Calculated properties

r²SCAN run on Ni3Au3InSn5 (P3m1) finished: unit-cell edge length a = 4.142 Å, lattice parameter c = 15.80 Å
r²SCAN run on BZrN2Cl (No. 119) finished: unit-cell edge length a = 3.954 Å, lattice parameter c = 8.814 Å
HSE06 run on M'-YTaO4 (P2/c), Mn substituting for Ta, 1 in 4 finished: unit-cell edge length a = 5.057 Å, b lattice parameter = 5.439 Å, lattice parameter c = 5.257 Å, average distance from the dopant site to its 6 nearest neighbors = 1.908 Å, change in average atomic volume = -2.377 %
r²SCAN run on ScIn3Ga4N8 (No. 6), oxygen incorporated on the nitrogen sublattice (site 8 of 8), 1-in-16 replacement finished: unit-cell edge length a = 5.868 Å, b lattice parameter = 3.368 Å, lattice parameter c = 10.85 Å, average distance from the dopant site to its 4 nearest neighbors = 2.128 Å, change in average atomic volume = 1.056 %